First-principles data

BaSc$_{31}$Se$_{32}$ in P4/mmm, No. 123
functional: r2SCAN
incompressibility: 85 GPa

Ru$_{2}$O$_{5}$ in P4$_{2}$/mnm, No. 136
functional: r2SCAN
incompressibility: 48 GPa

Ba$_{3}$Lu$_{2}$O$_{6}$ in I4/mmm, No. 139
functional: r2SCAN
incompressibility: 97 GPa

Cd(OH)Cl (cadmium hydroxychloride) in R3m, No. 160
functional: r2SCAN+rVV10
incompressibility: 50 GPa

Na$_{3}$AuO$_{3}$ in P4$_{2}$/mnm, No. 136
functional: r2SCAN
incompressibility: 47 GPa

Tl2Si2O7 in C2/m
functional: r2SCAN+rVV10
incompressibility: 145 GPa

Cs$_{2}$Ca$_{2}$HfNb$_{2}$O$_{10}$ in P2$_{1}$/c, No. 14
functional: r2SCAN
incompressibility: 59 GPa

Sc$_{2}$Ge$_{3}$Br$_{6}$Cl$_{6}$ in P$\bar{3}$1m, No. 162
functional: r2SCAN+rVV10
incompressibility: 17 GPa

γ-copper molybdate
functional: r2SCAN+U
incompressibility: 96 GPa
observed: CuMoO4 (α, P-1): bulk modulus 62 GPa (third-order Birch-Murnaghan fit, B' = 5.1, high-pressure powder XRD)

Ti(SO4)(SeO3) in P-3
functional: r2SCAN+rVV10
incompressibility: 35 GPa

Ni5CuGe2 in I4/mmm
functional: r2SCAN
incompressibility: 205 GPa

Hf3Zr2Si4 in P41212
functional: r2SCAN
incompressibility: 149 GPa

hexagonal Ho-Ni-In compound HoNi4In in P63mc, #186
functional: r2SCAN
incompressibility: 150 GPa

Ti5AlSb3 in P63/mcm
functional: r2SCAN
incompressibility: 121 GPa

Ca$_{3}$Ni$_{2}$Ge$_{2}$Se$_{3}$ in I4/mmm, No. 139
functional: r2SCAN+rVV10
incompressibility: 59 GPa

Sc$_{2}$Te$_{2}$Se in Immm, No. 71
functional: r2SCAN
incompressibility: 44 GPa

SrLaY$_{2}$NiBi$_{3}$S in R3m, No. 160
functional: r2SCAN+rVV10
incompressibility: 59 GPa

Pb$_{2}$Y$_{2}$Bi$_{4}$O$_{11}$ in P1, No. 1
functional: r2SCAN+U
incompressibility: 49 GPa

Ba$_{2}$NbO$_{4}$ in I4/mmm, No. 139
functional: r2SCAN
incompressibility: 122 GPa

GdY$_{17}$Ga$_{6}$O$_{36}$ in Cm, No. 8
functional: r2SCAN
incompressibility: 150 GPa

CuBe$_{3}$AlO$_{5}$ in P3m1, No. 156
functional: r2SCAN
incompressibility: 210 GPa

orthorhombic cesium tantalum selenide CsTa2Se4 in Pmmn, #59
functional: r2SCAN
incompressibility: 44 GPa

Rb$_{2}$Ba$_{2}$Te$_{3}$ in I2$_{1}$3, No. 199
functional: r2SCAN+rVV10
incompressibility: 25 GPa

TbMg in Pm$\bar{3}$m, No. 221
functional: r2SCAN
incompressibility: 40 GPa